Simulation summary

Calculations on the (101) face of Ag2 Ge2 Nd1 (I4/mmm) (a half layer of Nd termination above Ag) with r2SCAN yield a specific surface energy of 1.16 J/m².
Calculations on the (01-12) face of Sc<sub>2</sub>(SO<sub>4</sub>)<sub>3</sub> (scandium sulfate) (R-3c) (O termination above SO<sub>2</sub>) with r2SCAN yield a specific surface energy of 0.49 J/m².
With r2SCAN, we obtain for the (10-10) face of Ge2 Ir3 La1 (P6/mmm) (a half layer of Ir termination above Ge) a specific surface energy of 1.76 J/m².
Calculations on the (101) surface of YPd5Al2 (I4/mmm) (ending in half a plane of Pd over Pd and Al) with r2SCAN yield a specific surface energy of 1.68 J/m².
With r2SCAN+rVV10, we obtain for the (10-11) surface of BaCaAg2As2 (P-3m1) (ending in half a plane of Ca over Ag) a specific surface energy of 0.82 J/m².
Calculations on the (0001) face of Ir1 La2 Rh3 (R-3m) (a half layer of Ir termination above La) with r2SCAN yield a specific surface energy of 1.68 J/m².
With r2SCAN+rVV10, we obtain for the (110) face of Bi1 In2 Sb1 (I-42d) (Bi1 In2 Sb1 termination above Bi1 In2 Sb1) a specific surface energy of 0.48 J/m².
With r2SCAN+rVV10, we obtain for the (001) surface of K2CuNbS4 (Fddd) (ending in K over 2 S) a specific surface energy of 0.20 J/m².
With r2SCAN, we obtain for the (101) face of Ga2 Mg1 Mn1 Rh4 (P4/mmm) (a half layer of MgMn termination above 2 Rh) a specific surface energy of 2.21 J/m².
Calculations on the (001) surface of ScGa (Cmcm) (ending in ScGa over ScGa) with r2SCAN yield a specific surface energy of 1.53 J/m².
With r2SCAN+rVV10, we obtain for the (100) surface of SrPdPtBi2 (P21/m) (ending in Bi over SrPdBi) a specific surface energy of 0.70 J/m².
Calculations on the (100) face of orthorhombic perovskite terbium orthoferrite (2 O termination above Tb) with r2SCAN+U yield a specific surface energy of 1.39 J/m².
Calculations on the (111) face of HfSi (hafnium monosilicide) (Cmcm) (Si termination above Hf) with r2SCAN yield a specific surface energy of 1.60 J/m².
Calculations on the (110) face of B2 Mn1 Rh5 Sc2 (P4/mbm) (a half layer of Mn termination above ScRh<sub>2</sub>) with r2SCAN yield a specific surface energy of 2.15 J/m².
With r2SCAN, we obtain for the (010) face of Nb1 Si6 Ti2 (C222) (a half layer of Nb termination above 2 Si) a specific surface energy of 2.14 J/m².
Calculations on the (010) surface of Ba3As4 (Fdd2) (ending in BaAs over BaAs2) with r2SCAN+rVV10 yield a specific surface energy of 0.59 J/m².
Calculations on the (110) face of Pb (lead) (Fm-3m) (Pb termination above Pb) with r2SCAN yield a specific surface energy of 0.34 J/m². When Pb (Fm-3m) is measured, the mean surface energy is 0.62 J/m² (high temperature, near melting point).
With r2SCAN, we obtain for the (101) face of O1 Pr1 Sb1 Zn1 (P4/nmm) (Sb termination above ZnO) a specific surface energy of 0.75 J/m².
Calculations on the (10-10) face of Ta<sub>3</sub>AlC<sub>2</sub> MAX phase (C (out of TaC) termination above Ta (out of TaC) and TaAl) with r2SCAN yield a specific surface energy of 3.03 J/m².
With r2SCAN, we obtain for the (110) surface of PtHg4 (Im-3m) (ending in half a plane of Hg over PtHg2) a specific surface energy of 0.68 J/m².
With r2SCAN+U, we obtain for the (001) face of Ba6 Mn5 O16 (Cmce) (a half layer of O termination above Mn) a specific surface energy of 0.90 J/m².
Calculations on the (100) face of As2 Ba2 S5 (Pca2<sub>1</sub>) (S (out of AsS) termination above As (out of AsS), S, S, Ba<sub>2</sub>S, As<sub>2</sub>S, S, Ba<sub>2</sub>S, S, S, AsS, AsS, S, S, Ba<sub>2</sub>S, S, As<sub>2</sub>S, Ba<sub>2</sub>S, S, S, AsS, AsS and S) with r2SCAN+rVV10 yield a specific surface energy of 0.55 J/m².
With r2SCAN, we obtain for the (10-12) face of Cu1 P1 Sr1 (P6<sub>3</sub>/mmc) (CuP termination above 2 Sr) a specific surface energy of 0.85 J/m².
Calculations on the (001) face of Cs<sub>2</sub>TeO<sub>4</sub> (cesium tellurate) (Pnma) (Cs termination above 2 O) with r2SCAN yield a specific surface energy of 0.20 J/m².
With r2SCAN+rVV10, we obtain for the (010) surface of MgZn2Te3 (Cc) (ending in MgZnTe2 over ZnTe) a specific surface energy of 0.46 J/m².
With r2SCAN, we obtain for the (103) face of Ca1 Ni2 P2 (I4/mmm) (Ni termination above P) a specific surface energy of 0.96 J/m².
With r2SCAN, we obtain for the (10-10) surface of SrCuF6 (R-3m) (ending in F over 2 F and SrCu) a specific surface energy of 0.29 J/m².
Calculations on the (011) face of Ca2 P2 Se6 (P2<sub>1</sub>/c) (CaSe termination above Se) with r2SCAN yield a specific surface energy of 0.23 J/m².
With r2SCAN, we obtain for the (111) face of Ca1 Cu4 O8 Sr3 (Pmmm) (a half layer of SrO termination above CuO, SrO, CuO and CaO) a specific surface energy of 1.14 J/m².
Calculations on the (11-21) surface of Ba2La3Si3O12F (P63/m) (ending in F (out of LaOF) over half a plane of Ba2La4, O, O, 2 O, O, LaO (out of LaOF) and SiO2) with r2SCAN yield a specific surface energy of 1.04 J/m².
Calculations on the (010) surface of La3Ge3Cl2 (C2/m) (ending in La3Ge3Cl2 over La3Ge3Cl2) with r2SCAN+rVV10 yield a specific surface energy of 1.24 J/m².
Calculations on the (0001) surface of AgIrSbO6 (P-31c) (ending in half a plane of Ag over 3 O) with r2SCAN yield a specific surface energy of 0.43 J/m².